r2SCAN run on TiNbNi₂Si₄ in P4mm, #99 finished: calculated band gap = 0.00 eV
AM05 run on (112̄0) BaZnAl₂ surface in R3̄m, #166, film thickness 6.5 Å finished: calculated band gap = 0.00 eV
r2SCAN+rVV10 run on (101̄0) V₂Mo₃Cr₄ surface in P3̄m1, #164, film thickness 10.9 Å finished: calculated band gap = 0.00 eV
mBJ run on Ba2SiTe4 in P21/m finished: calculated band gap = 1.68 eV
r2SCAN run on (101̄1) AlB2-type TaB₂ surface, film thickness 8.3 Å finished: calculated band gap = 0.00 eV [experiment: bulk TaB2 (P6/mmm): band gap = 0 eV (metallic, no gap)]
optB88-vdW run on GeSi₅ in P2/c, #13 finished: calculated band gap = 0.68 eV
LDA run on (1 0 0) Y₄Al₂O surface in I4/mmm, #139, film thickness 9.1 Å finished: calculated band gap = 0.00 eV
HSE06 run on Ca6AuSb2 in P-62m, (10-10) surface, 21.3 Å film finished: calculated band gap = 0.00 eV
PBE0-1/3 run on Mg₂Zn₂SSe₃ in Cm, #8 finished: calculated band gap = 3.96 eV
PBEsol run on LiLuS₂ in I4₁/amd, #141 finished: calculated band gap = 1.72 eV
HSE06 run on TiVC in I4̄m2, #119 finished: calculated band gap = 0.00 eV
HSE06 run on ZnCu₃S₄ in P4̄3m, #215 finished: calculated band gap = 0.00 eV
BEEF-vdW run on (101̄1) Pt₄Cu surface in R3̄m, #166, film thickness 9.4 Å finished: calculated band gap = 0.00 eV
vdW-DF run on (0 1 0) Hf₃Ni₂Zn₉ surface in Immm, #71, film thickness 9.1 Å finished: calculated band gap = 0.00 eV
HSE06 run on InSO3H in P-1 finished: calculated band gap = 3.16 eV
HSE06 run on HfZr₂Cu in P4/mmm, #123 finished: calculated band gap = 0.00 eV